DFT results

| Crystal | Space group | System | Method | Remark | Result |
|---|---|---|---|---|---|
| Pt<sub>2</sub>Ge<sub>2</sub>TeSe | P2<sub>1</sub>, #4 | -1% uniaxial strain along [010] | GGA-PBEsol | - | total energy per atom referenced to zero strain 1.420 meV per atom; stress along the uniaxial loading direction (positive for tension) -2.239 GPa |
| Pd<sub>5</sub>Ag | C2/m, #12 | +2% biaxial strain in the (001) plane | PET-OMat-S (machine-learned potential) | - | total energy per atom referenced to zero strain 8.844 meV per atom; average in-plane stress (tensile positive) 4.240 GPa |
| Cs<sub>2</sub>Cu<sub>2</sub>ZrTe<sub>4</sub> | C222, #21 | -0.75% biaxial strain in the (001) plane | r²SCAN | - | total energy per atom referenced to zero strain 0.685 meV per atom; average in-plane stress (tensile positive) -0.379 GPa |
| MnFe<sub>4</sub>Pd<sub>2</sub>Ni | P4/mmm, #123 | +2.4% uniaxial strain along [100], other dimensions held | PET-OMat-S (machine-learned potential) | - | total energy per atom referenced to zero strain 7.122 meV per atom; stress along the uniaxial loading direction (positive for tension) 7.297 GPa |
| Ba<sub>3</sub>MoO<sub>6</sub> | C2/m, #12 | +4.5% shear strain between [100] and [010] | PET-MAD-S 1.6 (machine-learned potential) | - | total energy per atom referenced to zero strain 1.202 meV per atom; τ 0.561 GPa |
| zinc aluminate spinel | Fd-3m, #227 | +1.5% shear strain between [001] and [110] | GGA-PBEsol | - | total energy per atom referenced to zero strain 0.921 meV per atom; τ 2.093 GPa |
| MgZrPd<sub>2</sub> | Cmmm, #65 | +4.5% biaxial strain in the (100) plane | PET-OMAD-S (machine-learned potential) | doubtful: it relaxed to a cell whose proportions differ from the given one's by over 8% | total energy per atom referenced to zero strain 24.03 meV per atom; average in-plane stress (tensile positive) 4.852 GPa |
| inverse Heusler Fe2CoSi | F-43m | +3% biaxial strain in the (001) plane, other dimensions held | PET-OMat-S (machine-learned potential) | - | total energy per atom referenced to zero strain 28.11 meV per atom; average in-plane stress (tensile positive) 12.56 GPa |
| PbSnTeSe | Pmm2, #25 | -1.5% uniaxial strain along [100] | r²SCAN | - | total energy per atom referenced to zero strain 1.065 meV per atom; stress along the uniaxial loading direction (positive for tension) -0.733 GPa |
| Y<sub>2</sub>Fe<sub>2</sub>In | Cmmm, #65 | -0.8% biaxial strain in the (010) plane | SevenNet-l3i5 (machine-learned potential) | - | total energy per atom referenced to zero strain 0.826 meV per atom; average in-plane stress (tensile positive) -0.780 GPa |
| silver(II) hexafluoroantimonate | P-1, #2 | +1.6% biaxial strain in the (001) plane, other dimensions held | r2SCAN+D3(BJ) | - | total energy per atom referenced to zero strain 0.871 meV per atom; average in-plane stress (tensile positive) 0.652 GPa |
| zinc-blende mercury(II) selenide | - | +2.4% shear strain between [110] and [001] | Stillinger-Weber (force field) | - | total energy per atom referenced to zero strain 1.153 meV per atom; τ 0.547 GPa |
| beta-trilithium tantalate | - | -3% uniaxial strain along [100] | GGA-PBEsol | - | total energy per atom referenced to zero strain 2.817 meV per atom; stress along the uniaxial loading direction (positive for tension) -3.072 GPa |
| stannite copper cadmium tin sulphide | I-42m, #121 | -1% uniaxial strain along [110] | SOGGA | - | total energy per atom referenced to zero strain 0.514 meV per atom; stress along the uniaxial loading direction (positive for tension) -0.756 GPa |
| titanium tritelluride | P4/mmm, #123 | +1% biaxial strain in the (110) plane | SevenNet-l3i5 (machine-learned potential) | - | total energy per atom referenced to zero strain 1.989 meV per atom; average in-plane stress (tensile positive) 1.129 GPa |
| In<sub>2</sub>Al<sub>2</sub>PAs<sub>3</sub> | Cmm2, #35 | -1.5% biaxial strain in the (001) plane | PBEsol+D3(BJ) | - | total energy per atom referenced to zero strain 3.426 meV per atom; average in-plane stress (tensile positive) -1.483 GPa |